DFT results

formula & space group & case & functional & remark & result \\
\hline
Ca2CdI6 & C2/m & sheet, 1 layer & HISS & - & calculated E$_{g}$^dir 4.309 eV \\
KLi2AsBr6 & R-3 & (11-20) surface, 10.0 Å film & HSE06 & - & electron affinity χ 3.82 eV \\
WIr3 & Pm-3m & - & PBEsol & - & D(E) averaged from about 0.2 eV below to about 0.2 eV above E$_{F}$ 0.690 states/eV per atom; average Fermi velocity 4.666 10⁵ m/s \\
orthorhombic YSeF & Pnma, no. 62 & P-on-Se substitution, 1 in 8 & PBEsol & doubtful: the moment doesn't fit the electron count, so bands are partly filled on this k-mesh & total magnetization of the cell 0.778 μB; highest spin moment of any atom 0.198 μB \\
BaCu2Al & P63/mmc & - & PBEsol & - & C$_{33}$ 77.92 GPa; C$_{44}$ 9.08 GPa; Voigt-Reuss-Hill Poisson ratio ν$_{VRH}$ 0.330; polycrystalline longitudinal sound velocity 3.885 km s⁻¹; polycrystalline shear wave velocity 1.958 km s⁻¹; Debye temperature (elastic) 232.4 K \\
L12 TiPd$_{3}$ & - & - & PBEsol & doubtful: the average over energy may be far from the value at the Fermi level itself, and can even change the other way & D(E) averaged from about 0.4 eV below to about 0.4 eV above E$_{F}$ 0.841 states/eV per atom \\
tetragonal Ti$_{3}$Pd$_{2}$ & P4/mmm, no. 123 & - & PBEsol & - & lowest ω$_{opt}$(Γ) (< 0 if imaginary) 53.63 1/cm \\
trigonal Nb$_{3}$WSi$_{2}$C$_{6}$ & P3m1, no. 156 & neutral vacancy on the C sublattice (site 1 of 6), 36-atom cell & r²SCAN & - & D(E) averaged from about 0.4 eV below to about 0.4 eV above E$_{F}$ 0.438 states/eV per atom \\